Computed values

## Ti2NbSi2 (P4/mbm)
PET-MAD-S 1.6 (machine-learned potential) results
volume per atom: 15.3 Å³/atom

## Ga<sub>5</sub>Sb<sub>2</sub>AsSe<sub>3</sub> (Pmm2)
DFT-PBEsol results
remark: doubtful: the gap is so narrow that the bands may be inverted
effective mass of electrons: 0.18 m₀